When one rhodium atom on an unsupported GaSe monolayer with one selenium vacancy on the upper side is calculated with r2SCAN+rVV10 (remark: not checked against measurements; from below, a trap on the path costs more to leave; leaving the opening costs more), the E_b(top→bottom) through the sheet, referenced to the landing site is 2.41 eV and the energy barrier for penetration through the sheet from below, measured from the landing site is 0.10 eV.
We ran rev-vdW-DF2 on r2SCAN+rVV10 geometries on Fe/1H-MoTe2 monolayer with one upper-face Te monovacancy (one Fe atom, no substrate) (remark: not checked against measurements; assumes that the spin changes freely) and found that its E_b(top→bottom) through the sheet, referenced to the landing site is 2.81 eV and its energy barrier for penetration through the sheet from below, measured from the landing site is 0.01 eV.
When Au adatom on free-standing 1L 1H-WSe2 with a V_W + 3V_Se defect complex of adjacent sites, cut from the upper face is calculated with HSE06+rVV10 on r2SCAN+rVV10 geometries (remark: not checked against measurements; leaving the opening costs more), the E_b(top→bottom) through the sheet, referenced to the landing site is 0.25 eV, the energy barrier for penetration through the sheet from below, measured from the landing site is 0.08 eV and the barrier to cross the sheet from its most stable binding site is 0.38 eV.
We ran r2SCAN+rVV10 on single Pt atom on free-standing monolayer 1H-MoTe2 with one Te of the top layer substituted by O (remark: not checked against measurements; a trap on the path costs more to leave; from below, a trap on the path costs more to leave) and found that its E_b(top→bottom) through the sheet, referenced to the landing site is 0.49 eV and its energy barrier for penetration through the sheet from below, measured from the landing site is 0.78 eV.
We ran RPBE on r2SCAN+rVV10 geometries on single In atom on defective monolayer h-BN (free-standing, single B vacancy) (remark: not checked against measurements; leaving the opening costs more) and found that its penetration barrier through the sheet from the landing site is 1.46 eV.
We ran RPBE on rev-vdW-DF2 geometries on single Rh atom on free-standing monolayer 1H-TaS2 with one S of the top layer substituted by O (remark: not checked against measurements; a trap on the path costs more to leave) and found that its E_b(top→bottom) through the sheet, referenced to the landing site is 2.10 eV and its energy barrier for penetration through the sheet from below, measured from the landing site is 2.72 eV.
We ran rev-vdW-DF2 on r2SCAN+rVV10 geometries on Zr/1H-MoS2 monolayer with one upper-face S monovacancy (one Zr atom, no substrate) (remark: not checked against measurements) and found that its E_b(top→bottom) through the sheet, referenced to the landing site is 5.21 eV and its energy barrier for penetration through the sheet from below, measured from the landing site is 1.87 eV.
We ran r2SCAN+rVV10 on one Mo atom on free-standing monolayer 1H-MoS2 with one Mo vacancy (remark: not checked against measurements; the atom falls into the opening, which then holds it; a hop in from further out wasn't calculated; leaving the opening costs more) and found that its penetration barrier through the sheet from the landing site is 0.00 eV.